compound & theory & remark & breaking Ru-Cl bond distance at the TS [Å] & TS Cl···Si distance (bond formation) [Å] & TS imaginary mode frequency with a frozen slab (absolute value) [cm-1] & q$_{ads}$(TS), net Bader charge [e] & E$_{ZPE}$(TS) − E$_{ZPE}$(IS) [eV] \\
\hline
reaction RuCl4* + Si* → RuCl3* + SiCl* on Ru/Si-terminated CsCl-type RuSi(110) & rev-vdW-DF2 & the barrier may be too low, as DFT didn't follow the whole path & 2.41 & 2.29 & 43 & -0.91 & -0.01 \\